DFT results

Lu2Sn2O7 in C2/m
functional: DFT (r2SCAN)
calculated band gap: 3.13 eV

NbMoSeTe₃ in P3m1, -1.5% equibiaxial strain in (0001)
functional: N12-SX
calculated band gap: 0.00 eV

Ba₃FeBi₂O₉ in P-3m1, sheared by +6.75% between the [11-20] and [1-100] axes
functional: AM05
calculated band gap: 0.00 eV

VZr3Ti2N6 in P-3m1, on the lattice of HfZr3Ti2N6
functional: hybrid DFT (HSE06)
calculated band gap: 0.00 eV

Cd₃Zn₂Se₂Te₃ in R3m
functional: DFT (LDA)
calculated band gap: 0.16 eV

TiFeNiAl in F-43m
functional: HSEsol
remark: doubtful
calculated band gap: 0.00 eV

MgSn₂S₃ in Immm, fixed MgPb₂S₃ cell
functional: SCAN+rVV10
calculated band gap: 0.30 eV

monoclinic AlNbO₄ in C2/m
functional: DFT (r2SCAN)
calculated band gap: 4.04 eV

Pt2S2SeTe in Pm, +0.75% shear strain between [010] and [100]
functional: HSE06+D3(BJ)
calculated band gap: 0.00 eV

Sc₃In₃GaN₇ in R3m, -1% equibiaxial strain in (0001)
functional: hybrid DFT (HSE06)
calculated band gap: 1.65 eV

In₂Ga₂BAs₅ in I-4m2, +4.5% [110] uniaxial strain
functional: DFT (LDA)
calculated band gap: 0.00 eV

ordered Sn₀.₅Si₀.₅O₂ in I-4
functional: rSCAN
calculated band gap: 3.97 eV

VSi in P2₁3
functional: DFT (PBEsol)
calculated band gap: 0.00 eV

c-Hf₃N₄
functional: HISS
calculated band gap: 2.44 eV
expt.: band gap = 1.8 eV (cubic Th3P4 type, nearly direct; spectroscopy combined with theory, soft X-ray spectroscopy)

1T-SiTe2 in P-3m1, +1.2% biaxial strain in the (0001) plane
functional: M06-SX
calculated band gap: 0.00 eV

W₂GaC in P6₃/mmc, under an applied pressure of 1.5 GPa
functional: HSE12
calculated band gap: 0.00 eV